DFT results

acetic acid adsorbed on AlN(0001), with OH on three in four of the top Al atoms and H2O on the rest, coverage 1.00 per nm², reacted: split into C2H3O2 (on Al) and H (on O), 1 O-H bond opened by RPBE-D3//r2SCAN+rVV10 (remark: not checked against measurements; the slab has an unscreened polarization field; the surface is metastable, as it has a lower form; other products may be lower) => reactive adsorption energy E_ads vs. gas-phase adsorbate (more negative = stronger binding) -0.79 eV
MoCl5 on GaN(0001), top Ga atoms three-quarters OH-terminated and one-quarter H2O-terminated, coverage 0.95 per nm², reacted: split into MoOCl4 (with O from the surface, unbound) and Cl (on Ga), 1 Mo-Cl bond opened by r2SCAN+rVV10 (remark: not checked against measurements; the slab has an unscreened polarization field; the surface is metastable, as it has a lower form; other products may be lower) => reactive adsorption energy E_ads vs. gas-phase adsorbate (more negative = stronger binding) -2.38 eV
SiMe3(NMe2) adsorbed on bare rutile GeO2(110), coverage 0.93 per nm², reacted: split into SiC3H9 (on O) and C2H6N (on Ge), 1 Si-N bond opened by r2SCAN+rVV10 (remark: not checked against measurements; depends on the slab's thickness; other products may be lower) => reactive adsorption energy E_ads vs. gas-phase adsorbate (more negative = stronger binding) -2.25 eV
RuO4 adsorbed on Si0.5Ge0.5(100) with OH on the Si and H on the Ge of each dimer, on alternate sides of the row, coverage 0.82 per nm², reacted: split into RuO2 (on Ge and Si), O (on Si) and O (on Ge and Si), 2 Ru-O bonds opened by RPBE-D3//r2SCAN+rVV10 (remark: not checked against measurements; one random arrangement of the alloy; other products may be lower) => reactive adsorption energy E_ads vs. gas-phase adsorbate (more negative = stronger binding) -5.55 eV
EtOH adsorbed on bare amorphous Al2O3, coverage 0.90 per nm², reacted: split into C2H5O (on Al) and H (on O), 1 O-H bond opened by r2SCAN+rVV10 (remark: not checked against measurements; one small patch, and a learned potential made the glass; other products may be lower) => reactive adsorption energy E_ads vs. gas-phase adsorbate (more negative = stronger binding) -2.26 eV
SrO-terminated tetragonal SrTiO3(001), hydroxylated with 3.3 two-Sr-bridging OH and 3.3 lattice OH per nm², with SiH2Cl2 adsorbed, coverage 0.83 per nm², reacted: split into SiH2Cl (on O and Sr) and Cl (on Sr), 1 Si-Cl bond opened by HSE06-D3//r2SCAN+rVV10 (remark: not checked against measurements; the real surface's reconstruction is left out; the surface is metastable, as it has a lower form; other products may be lower) => reactive adsorption energy E_ads vs. gas-phase adsorbate (more negative = stronger binding) -2.87 eV
B2H6 over fluorinated rutile SnO2(110) bearing F at 4.7 nm⁻² in terminal and 4.7 nm⁻² in bridging sites, coverage 0.78 per nm², reacted: split into B2H5 (on F) and H (on F), 1 B-H bond opened by RPBE-D3//r2SCAN+rVV10 (remark: not checked against measurements; electrons probably enter the slab's conduction band, so it's sensitive to the cell and method; depends on the slab's thickness; other products may be lower) => reactive adsorption energy E_ads vs. gas-phase adsorbate (more negative = stronger binding) -1.78 eV
SiH3(NMe2) adsorbed on bare Nb(110), coverage 0.81 per nm², reacted: split into SiC2H6N (on Nb) and 3 × H (on Nb), 2 Si-H and 1 C-H bonds opened by r2SCAN+rVV10 (remark: this method missed its lab check; other products may be lower) => reactive adsorption energy E_ads vs. gas-phase adsorbate (more negative = stronger binding) -4.91 eV
otherwise bare ZrN(100) slab with adsorbed acetic acid, coverage 0.73 per nm², reacted: split into C2H3O2 (on Zr) and H (on Zr), 1 O-H bond opened by rev-vdW-DF2 (remark: the same calculation in r2SCAN+rVV10 missed its lab check; other products may be lower) => reactive adsorption energy E_ads vs. gas-phase adsorbate (more negative = stronger binding) -3.00 eV
SiMe3Cl adsorbed on fluorinated wurtzite ZnO(0001), with 5.6 bridging F per nm², coverage 0.92 per nm², reacted: split into SiC3H9F (with F from the surface, unbound) and Cl (on Zn), 1 Si-Cl bond opened by r2SCAN+rVV10 (remark: not checked against measurements; the slab has an unscreened polarization field; other products may be lower) => reactive adsorption energy E_ads vs. gas-phase adsorbate (more negative = stronger binding) -1.98 eV
SiH2(NHtBu)2 adsorbed on bare rutile TiO2(110), coverage 0.65 per nm², reacted: its Si on 1 O, rearranged, and in the adsorbate 1 Si-H bond opened and 1 N-H bond formed by rev-vdW-DF2//r2SCAN+rVV10 (remark: not checked against measurements; electrons probably enter the slab's conduction band, so it's sensitive to the cell and method; depends on the slab's thickness; other products may be lower) => reactive adsorption energy E_ads vs. gas-phase adsorbate (more negative = stronger binding) -2.47 eV
SiH3(NMe2) adsorbed on α-cristobalite SiO2(101) with 4.9 OCH3 per nm², coverage 0.61 per nm², reacted: split into SiH3 (on O) and C3H9N (with CH3 from the surface, unbound), 1 Si-N bond opened by r2SCAN+rVV10 (remark: not checked against measurements; other products may be lower) => reactive adsorption energy E_ads vs. gas-phase adsorbate (more negative = stronger binding) -1.66 eV
octafluorocyclobutane adsorbed on bare β-Si3N4(0001), coverage 0.67 per nm², reacted: split into C4F5 (on N and Si) and 3 × F (on Si), 3 C-F bonds opened by rev-vdW-DF2//r2SCAN+rVV10 (remark: not checked against measurements; the surface is metastable, as it has a lower form; other products may be lower) => reactive adsorption energy E_ads vs. gas-phase adsorbate (more negative = stronger binding) -6.88 eV
C2H4 on Ge(100)(2×1) with a single OH and a single H on each dimer, the OH groups aligned on one side of the row, coverage 0.78 per nm², reacted: 2 of its C on 1 Ge, inserted into a surface bond, and in the surface 1 Ge-Ge bond opened by ωB97M-V//r2SCAN+rVV10 (remark: not checked against measurements; other products may be lower) => reactive adsorption energy E_ads vs. gas-phase adsorbate (more negative = stronger binding) -1.06 eV
MoF6/Al(111), clean surface, coverage 0.91 per nm², reacted: split into MoF4 (on Al) and 2 × F (on Al), 2 Mo-F bonds opened by r2SCAN+rVV10 (remark: this method missed its lab check; other products may be lower) => reactive adsorption energy E_ads vs. gas-phase adsorbate (more negative = stronger binding) -4.00 eV
B2H6 adsorbate on a clean Cu2O(111) substrate, coverage 0.81 per nm², reacted: 1 of its B on 1 Cu, 1 of its B on 1 O, 2 of its H on 1 Cu, rearranged, and in the adsorbate 1 B-H bond opened by r2SCAN+rVV10 (remark: not checked against measurements; other products may be lower) => reactive adsorption energy E_ads vs. gas-phase adsorbate (more negative = stronger binding) -1.46 eV